1. a-Y0.6Si0.4O1.24N0.31 on top of 4H-SiC: dielectric-dependent PBE0 (remark: a learned potential made the glass) calculated insulator band gap 5.49 eV
2. SnO2(101)/TiO2(100) [P42/mnm] heterointerface: r2SCAN+rVV10 with HSE06 band edges valence band lineup (SnO2 measured from TiO2) -0.333 eV, conduction band lineup (SnO2 measured from TiO2) -0.855 eV
3. MgAl2O4(110)/Bi2Al4O9(010) heterointerface, lattice match 2: r2SCAN+rVV10 with HSE06 band edges valence band lineup (MgAl2O4 measured from Bi2Al4O9) -0.888 eV, conduction band lineup (MgAl2O4 measured from Bi2Al4O9) 2.52 eV
4. P-3m1 SnS2(0001) on P-6m2 GaSe(0001): r2SCAN+rVV10 with HSE06 band edges valence band lineup (SnS2 measured from GaSe) -1.71 eV, conduction band lineup (SnS2 measured from GaSe) -1.21 eV
5. YIrZn (P-62m), (10-11) surface: r2SCAN surface energy 1.4 J m-2
6. N2Nb3 (Pbcn, #60): r2SCAN+rVV10 calculated density 8.26 g/cm3, decomposition energy ΔEd (compound minus competing phases) 262 meV per atom, E_coh per atom 6.95 eV/atom, density of states at the Fermi energy 0.36 per eV per atom
7. Sr(0001)/SrO(100) interface: r2SCAN+rVV10 with HSE06 band edges (remark: this method failed a lab check: a barrier's change between two metals on one substrate) ΦBn 0.495 eV, ΦBp 4.28 eV
8. LiF(100)/TiNiSn(100) heterointerface: r2SCAN+rVV10 with HSE06 band edges valence band lineup (LiF measured from TiNiSn) -5.99 eV, conduction band lineup (LiF measured from TiNiSn) 5.26 eV
9. junction between GaN and AlGaN (93.75% Al), (0001) orientation, at the in-plane lattice constant of GaN: HSE06+SOC (remark: this method failed a lab check: barrier for holes) valence band lineup (GaN measured from Al0.9375Ga0.0625N) 0.492 eV
10. Ca2O12Pb2Ti3Zr (P4, #75): r2SCAN calculated density 6.21 g/cm3, decomposition energy ΔEd (compound minus competing phases) 51 meV per atom, E_coh per atom 6.18 eV/atom
11. Pm-3m ScPt(111) on P4/mmm MnPt(110): r2SCAN+rVV10 separation work 3.23 J m-2, shortest interatomic distance across the interface 2.56 Å, contact potential difference -0.250 eV
12. junction between In0.0625Ga0.9375As0.6875P0.3125 and InAlP (25% In), (001) orientation, at the in-plane lattice constant of GaAs: HSE06+SOC conduction band lineup (In0.25Al0.75P measured from In0.0625Ga0.9375As0.6875P0.3125) -0.149 eV, valence band lineup (In0.0625Ga0.9375As0.6875P0.3125 measured from In0.25Al0.75P) 0.724 eV, calculated band gap of In0.0625Ga0.9375As0.6875P0.3125 1.47 eV, calculated band gap of In0.25Al0.75P 2.05 eV
13. Al7Re20Zn3 (P4/mmm, #123): r2SCAN magnetic moment per atom 0.0 μB/atom
14. Fm-3m K2SiF6(111) on R-3 CaPtF6(11-20), fit 2: r2SCAN+rVV10 separation work 0.359 J m-2, shortest interatomic distance across the interface 2.29 Å, dipole potential step across the interface -1.22 eV
15. NaMgF3(010)/Ba3SiO5(110) heterointerface: r2SCAN+rVV10 with HSE06 band edges valence band lineup (NaMgF3 measured from Ba3SiO5) -4.49 eV, conduction band lineup (NaMgF3 measured from Ba3SiO5) 0.175 eV
16. Y2MoO6(100) with an YTaO4(001) overlayer: r2SCAN+rVV10 separation work 1.95 J m-2, shortest interatomic distance across the interface 2.20 Å, dipole potential step across the interface 0.556 eV